Calculated properties

- hexagonal CTa (P6$_{3}$mc), neutral V$_{Ta}$ defect (site 2 of 2), supercell of 32 atoms: PBEsol mean radial shift ⟨Δr⟩ of the defect's first neighbours (negative if inward) 0.208 Å, largest displacement of a host atom 0.676 Å
- tetragonal Ni$_{2}$ScSi$_{2}$ (I4/mmm), neutral Ni$_{Si}$ defect, supercell of 25 atoms: PBE mean radial shift ⟨Δr⟩ of the defect's first neighbours (negative if inward) -0.002 Å, largest displacement of a host atom 0.041 Å
- scheelite LuO$_{4}$V, neutral Vac$_{O}$ defect, supercell of 24 atoms: PBE mean radial shift ⟨Δr⟩ of the defect's first neighbours (negative if inward) 0.107 Å, largest displacement of a host atom 0.253 Å
- trigonal In4GaAlN6 (P3m1, No. 156), neutral vacancy on the indium sublattice (V(In)) (site 3 of 4), 36-atom cell: LDA mean radial shift ⟨Δr⟩ of the defect's first neighbours (negative if inward) 0.111 Å, largest displacement of a host atom 0.184 Å
- triclinic PdPtS$_{2}$Se$_{2}$ (P$\bar{1}$), neutral Se$_{S}$ defect (next to 2 Pd and 1 S), supercell of 24 atoms: rev-vdW-DF2 mean radial shift ⟨Δr⟩ of the defect's first neighbours (negative if inward) 0.052 Å, largest displacement of a host atom 0.091 Å
- rhombohedral Al$_{4}$C$_{5}$Zr$_{2}$ (R$\bar{3}$m), neutral V$_{C}$ defect (next to 5 Al), supercell of 33 atoms: PBEsol mean radial shift ⟨Δr⟩ of the defect's first neighbours (negative if inward) 0.095 Å, largest displacement of a host atom 0.483 Å
- trigonal MoSe$_{5}$Te$_{3}$W$_{3}$ (P3m1), neutral V$_{W}$ defect (next to 6 Te), supercell of 36 atoms: rev-vdW-DF2 mean radial shift ⟨Δr⟩ of the defect's first neighbours (negative if inward) -0.082 Å, largest displacement of a host atom 0.103 Å
- tetragonal AsGa$_{4}$P$_{2}$Sb (I$\bar{4}$), neutral Ga$_{As}$ defect, supercell of 40 atoms: r2SCAN mean radial shift ⟨Δr⟩ of the defect's first neighbours (negative if inward) -0.010 Å, largest displacement of a host atom 0.154 Å
- Al2InGaO6 (P-3m1), neutral O vacancy (next to 1 Al and 3 Ga), 30-atom cell: PBE mean radial shift ⟨Δr⟩ of the defect's first neighbours (negative if inward) -0.014 Å, largest displacement of a host atom 0.623 Å
- In2Ga2P3As (R3m), neutral In-on-Ga antisite (next to 1 As and 3 P), 32-atom cell: r2SCAN mean radial shift ⟨Δr⟩ of the defect's first neighbours (negative if inward) 0.117 Å, largest displacement of a host atom 0.161 Å
- monoclinic N$_{6}$Ti$_{5}$Zr (C2/m), neutral V$_{N}$ defect (next to 5 Ti and 1 Zr), supercell of 36 atoms: PBEsol mean radial shift ⟨Δr⟩ of the defect's first neighbours (negative if inward) 0.089 Å, largest displacement of a host atom 0.111 Å
- tetragonal WSi2 (I4/mmm), neutral W vacancy, under -2.4% of biaxial strain in the (001) plane, 27-atom cell: PBE mean radial shift ⟨Δr⟩ of the defect's first neighbours (negative if inward) -0.044 Å, largest displacement of a host atom 0.064 Å
- monoclinic Mo$_{3}$Si$_{8}$W (C2/m), neutral V$_{Si}$ defect (site 2 of 4), supercell of 36 atoms: r2SCAN mean radial shift ⟨Δr⟩ of the defect's first neighbours (negative if inward) -0.010 Å, largest displacement of a host atom 0.098 Å
- LaYAl2O6 (R32), neutral Y-on-La antisite, 40-atom cell: PBEsol mean radial shift ⟨Δr⟩ of the defect's first neighbours (negative if inward) -0.106 Å, largest displacement of a host atom 0.106 Å
- gamma-GaSe, neutral V$_{Ga}$ defect (site 2 of 2), supercell of 28 atoms: PBE+D3(BJ) mean radial shift ⟨Δr⟩ of the defect's first neighbours (negative if inward) -0.351 Å, largest displacement of a host atom 1.224 Å
- monoclinic N$_{6}$Nb$_{2}$Ta$_{3}$Ti (Pm), neutral V$_{Ta}$ defect (site 3 of 3), supercell of 24 atoms: PBEsol mean radial shift ⟨Δr⟩ of the defect's first neighbours (negative if inward) 0.073 Å, largest displacement of a host atom 0.087 Å